{"formula": "Ba3CaMg (010)", "sg": "Cmcm", "case": "12.1 Å slab", "xc": "r2SCAN", "computed band gap Eg [eV]": 0.00}
{"formula": "Zr4PtCu (110)", "sg": "P4/mmm", "case": "7.0 Å slab", "xc": "HSE06", "computed band gap Eg [eV]": 0.00}
{"formula": "V4ZnAlC2 (11-20)", "sg": "P-6m2", "case": "7.2 Å slab", "xc": "PBEsol", "computed band gap Eg [eV]": 0.00}
{"formula": "NaLiMnBr4", "sg": "I-4", "xc": "HSE06", "computed band gap Eg [eV]": 4.87}
{"formula": "Cs2IBr3", "sg": "Cm", "xc": "CAM-B3LYP", "remark": "doubtful: the step to a band edge, which was taken from another method's bands, may not hold here", "computed band gap Eg [eV]": 5.92}
{"formula": "SrUO4", "sg": "R-3m", "xc": "MVS", "computed band gap Eg [eV]": 2.38}
{"formula": "ScZrGe (001)", "sg": "P4/nmm", "case": "15.0 Å slab", "xc": "HISS", "computed band gap Eg [eV]": 0.00}
{"formula": "Ta2CrS5Se", "sg": "Cm", "case": "sheet, 2 ML", "xc": "r²SCAN+D3(BJ)", "computed band gap Eg [eV]": 0.00}